{"compound": "α-cristobalite SiO2(101) slab with 4.9 Si-bound CH3 per nm² of surface", "system": "C atom (in C5H8O2; bonded to 3 H and C; one of 2 alike) of reacted acetylacetone (enol) (turned into C6H11O2 (with CH3 from the slab, on Si)), coverage 0.61 per nm²", "method": "r2SCAN on r2SCAN+rVV10 geometries", "remark": "other products may be lower", "ground-state QTAIM charge of C [e]": -0.01, "q_Bader(C) with the core hole (hole charge included) [e]": -1.13, "Bader electrons gained by the adsorbate upon core-hole creation (overestimates the charge transfer)": 0.24, "peak-to-peak variation of the initial-state carbon 1s shift among like atoms [eV]": 0.25}
{"compound": "bare Rh(111)", "system": "C atom (bonded to 3 H and N; one of 4 alike) of intact adsorbed SiMe2(NMe2)2, coverage 1.01 per nm²", "method": "r2SCAN on r2SCAN+rVV10 geometries", "ground-state QTAIM charge of C [e]": 0.25, "q_Bader(C) with the core hole (hole charge included) [e]": -0.80, "Bader electrons gained by the adsorbate upon core-hole creation (overestimates the charge transfer)": 0.48, "peak-to-peak variation of the initial-state carbon 1s shift among like atoms [eV]": 0.06}
{"compound": "bare W(110) surface", "system": "C atom (in C6H13S; bonded to 3 H and C) of reacted HexSH (split into C6H13S (on W) and H (on W)), coverage 0.88 per nm²", "method": "r2SCAN on r2SCAN+rVV10 geometries", "remark": "other products may be lower", "ground-state QTAIM charge of C [e]": -0.04, "q_Bader(C) with the core hole (hole charge included) [e]": -1.13, "Bader electrons gained by the adsorbate upon core-hole creation (overestimates the charge transfer)": 0.34}
{"compound": "OH-terminated m-HfO2(-111) (terminal OH: 2.3 nm⁻², bridging OH: 2.3 nm⁻²)", "system": "C atom (bonded to H, 2 C and Co; one of 5 alike) of intact adsorbed CoCp(CO)2, coverage 0.76 per nm²", "method": "r2SCAN on r2SCAN+rVV10 geometries", "remark": "a bond of the surface opens; less sure, as electrons probably drifted into a level that the hole pulls down", "q_Bader(C) with the core hole (hole charge included) [e]": -1.24, "Bader electrons gained by the adsorbate upon core-hole creation (overestimates the charge transfer)": 0.19}
{"compound": "bare Ru(0001) surface", "system": "C atom (in C2H5N; bonded to 2 H and N, and to Ru of the surface) of the adsorbed product of the step NMe2* → MeN=CH2* + H* (earlier: NMe2 is adsorbed alone), coverage 0.99 per nm²", "method": "r2SCAN on r2SCAN+rVV10 geometries", "remark": "the product may have lower forms", "ground-state QTAIM charge of C [e]": 0.18, "q_Bader(C) with the core hole (hole charge included) [e]": -0.72, "Bader electrons gained by the adsorbate upon core-hole creation (overestimates the charge transfer)": 0.78}
{"compound": "bare Mo(110) surface", "system": "C atom (bonded to 3 H and Si; one of 3 alike) of intact adsorbed SiMe3(OMe), coverage 0.89 per nm²", "method": "r2SCAN on r2SCAN+rVV10 geometries", "remark": "the hole is probably overscreened in this small cell; a charge-transfer final state, so the main line may lie higher", "q_Bader(C) with the core hole (hole charge included) [e]": -1.42, "Bader electrons gained by the adsorbate upon core-hole creation (overestimates the charge transfer)": 0.53}
{"compound": "bare Cu(111) surface", "system": "C atom (bonded to H, 2 C and Mg; one of 4 alike) of intact adsorbed MgCp2, coverage 1.14 per nm²", "method": "r2SCAN on r2SCAN+rVV10 geometries", "remark": "partly dissociated, with a bond stretched by over 18%; at best metastable, as a reacted form is lower", "ground-state QTAIM charge of C [e]": -0.21, "q_Bader(C) with the core hole (hole charge included) [e]": -1.33, "Bader electrons gained by the adsorbate upon core-hole creation (overestimates the charge transfer)": 0.58}
{"compound": "hydroxylated (-111) surface of monoclinic ZrO2 with 4.5 bridging OH groups per nm²", "system": "C atom (in C2H5S; bonded to 3 H and C) of reacted EtSH (split into C2H5S (on Zr) and H (on O)), coverage 0.75 per nm²", "method": "r2SCAN on r2SCAN+rVV10 geometries", "remark": "other products may be lower", "ground-state QTAIM charge of C [e]": -0.01, "q_Bader(C) with the core hole (hole charge included) [e]": -1.09, "Bader electrons gained by the adsorbate upon core-hole creation (overestimates the charge transfer)": 0.15}
{"compound": "unpassivated silicon (100) in the p(2×2) tilted-dimer structure", "system": "C atom (bonded to O and Cr, and to Si of the surface) of intact adsorbed Cr(CO)6, coverage 0.85 per nm²", "method": "r2SCAN on r2SCAN+rVV10 geometries", "ground-state QTAIM charge of C [e]": -0.05}
{"compound": "bare amorphous InGaZnO4", "system": "C atom (in CF; bonded to F, and to O and Ga of the surface) of reacted CF2 (split into CF (on Ga and O) and F (on Ga and Zn)), coverage 0.86 per nm²", "method": "r2SCAN on r2SCAN+rVV10 geometries", "remark": "one small patch, and a learned potential made the glass; other products may be lower", "ground-state QTAIM charge of C [e]": 1.35}
{"compound": "2H-MoS2", "system": "V(S)–C(S) center, 2H polytype, at the measured lattice, charge 0, atom: C with 3 Mo at 1.96 Å, part of the defect", "method": "DFT-r2SCAN", "C Bader charge q (ground state) [e]": -1.12}
{"compound": "β-Si3N4(0001) with 6.0 F and 6.0 NH per nm²", "system": "C atom (in C4H10AlO; bonded to H, O and 2 C) of reacted AlMe2(OiPr) (split into C4H10AlFO (with F from the slab, on F) and CH3 (on Si)), coverage 0.67 per nm²", "method": "r2SCAN on r2SCAN+rVV10 geometries", "remark": "other products may be lower", "ground-state QTAIM charge of C [e]": 0.60, "q_Bader(C) with the core hole (hole charge included) [e]": -0.53, "Bader electrons gained by the adsorbate upon core-hole creation (overestimates the charge transfer)": 0.07}
{"compound": "bare Ir(111) surface", "system": "C atom (in C14H17Ru; bonded to 2 H and C, and to Ir of the surface) of the adsorbed product of the step Ru(EtCp)2 → C14H17Ru* + H* (Ru(EtCp)2 dissociates at a C-H bond of an ethyl's CH3), coverage 0.98 per nm²", "method": "r2SCAN on r2SCAN+rVV10 geometries", "remark": "the product may have lower forms", "ground-state QTAIM charge of C [e]": -0.13, "q_Bader(C) with the core hole (hole charge included) [e]": -1.03, "Bader electrons gained by the adsorbate upon core-hole creation (overestimates the charge transfer)": 0.74}
{"compound": "clean TiN(100)", "system": "C atom (bonded to 3 H and C; one of 3 alike) of intact adsorbed GaEt3, coverage 0.86 per nm²", "method": "r2SCAN on r2SCAN+rVV10 geometries", "ground-state QTAIM charge of C [e]": -0.01, "peak-to-peak variation of the initial-state carbon 1s shift among like atoms [eV]": 0.22}
{"compound": "clean (001) face of TiSi2 in the C54 structure", "system": "C atom (bonded to 3 H and C) of intact adsorbed acetic acid, coverage 0.64 per nm²", "method": "r2SCAN on r2SCAN+rVV10 geometries", "remark": "the thin slab distorts; the surface is metastable, as it has a lower form", "ground-state QTAIM charge of C [e]": 0.00, "q_Bader(C) with the core hole (hole charge included) [e]": -1.13, "Bader electrons gained by the adsorbate upon core-hole creation (overestimates the charge transfer)": 0.38}
{"compound": "Ti3AlC(001)/m-HfO2(001)/Ti3AlC(001) MIM structure", "system": "C atom (bonded to 6 Ti at 2.02 to 2.15 Å; 2.0 Å into the electrode from the electrode's outer plane) in a stack", "method": "DFT-r2SCAN", "remark": "one small model of the interface; the stack's own moments are left out", "ground-state QTAIM charge of C [e]": -2.30}
{"compound": "amorphous Al2O3 with 7.2 F per nm²", "system": "C atom (in C2H6Al; bonded to 3 H and Al; one of 2 alike) of reacted AlMe3 (split into C2H6Al (on F) and CH3 (on Al)), coverage 0.90 per nm²", "method": "r2SCAN on r2SCAN+rVV10 geometries", "remark": "one small patch, and a learned potential made the glass; the surface is metastable, as it has a lower form; other products may be lower", "ground-state QTAIM charge of C [e]": -0.76, "q_Bader(C) with the core hole (hole charge included) [e]": -1.40, "Bader electrons gained by the adsorbate upon core-hole creation (overestimates the charge transfer)": 0.08}
{"compound": "clean NiAl(110)", "system": "C atom (bonded to 3 H and N; one of 2 alike) of intact adsorbed SiH3(NMe2), coverage 1.08 per nm²", "method": "r2SCAN on r2SCAN+rVV10 geometries", "ground-state QTAIM charge of C [e]": 0.30, "q_Bader(C) with the core hole (hole charge included) [e]": -0.80, "Bader electrons gained by the adsorbate upon core-hole creation (overestimates the charge transfer)": 0.48}
{"compound": "gaseous 1-isopropylcyclopentadiene (iPrCpH)", "system": "C atom (bonded to 3 C), isolated molecule", "method": "r2SCAN on r2SCAN+rVV10 geometries", "ground-state QTAIM charge of C [e]": -0.12, "q_Bader(C) with the core hole (hole charge included) [e]": -1.17}
{"compound": "clean RuAl(110)", "system": "C atom (bonded to O and Mo, and to 2 Ru of the surface) of intact adsorbed Mo(CO)6, coverage 1.00 per nm²", "method": "r2SCAN on r2SCAN+rVV10 geometries", "remark": "at best metastable, as a reacted form is lower", "ground-state QTAIM charge of C [e]": 0.36, "q_Bader(C) with the core hole (hole charge included) [e]": -0.31, "Bader electrons gained by the adsorbate upon core-hole creation (overestimates the charge transfer)": 1.09}
{"compound": "wurtzite (B4) ZnO with a bare (10-10) surface", "system": "C atom (in C2H6N; bonded to 3 H and N; one of 2 alike) of the adsorbed product of the step SiMe3(NMe2) → SiMe3* + NMe2*, coverage 0.75 per nm²", "method": "r2SCAN on r2SCAN+rVV10 geometries", "remark": "the product may have lower forms", "ground-state QTAIM charge of C [e]": 0.43, "q_Bader(C) with the core hole (hole charge included) [e]": -0.79, "Bader electrons gained by the adsorbate upon core-hole creation (overestimates the charge transfer)": 0.22, "peak-to-peak variation of the initial-state carbon 1s shift among like atoms [eV]": 0.19}
{"compound": "gaseous bis(cyclopentadienyl)dimethyltitanium (TiCp2Me2)", "system": "C atom (bonded to H, 2 C and Ti; one of 10 alike), isolated molecule", "method": "r2SCAN on r2SCAN+rVV10 geometries", "ground-state QTAIM charge of C [e]": -0.16, "q_Bader(C) with the core hole (hole charge included) [e]": -1.27, "peak-to-peak variation of the initial-state carbon 1s shift among like atoms [eV]": 0.10}
{"compound": "bare Co(0001)", "system": "C atom (bonded to H and 2 C, and to Co of the surface; one of 3 alike) of intact adsorbed benzene, coverage 1.19 per nm²", "method": "r2SCAN on r2SCAN+rVV10 geometries", "ground-state QTAIM charge of C [e]": -0.09, "q_Bader(C) with the core hole (hole charge included) [e]": -1.27, "Bader electrons gained by the adsorbate upon core-hole creation (overestimates the charge transfer)": 0.88}
{"compound": "gaseous 1,2,4-triazole", "system": "C atom (bonded to H and 2 N; C-N 1.32 to 1.34 Å), isolated molecule", "method": "r2SCAN on r2SCAN+rVV10 geometries", "ground-state QTAIM charge of C [e]": 1.09, "q_Bader(C) with the core hole (hole charge included) [e]": -0.22}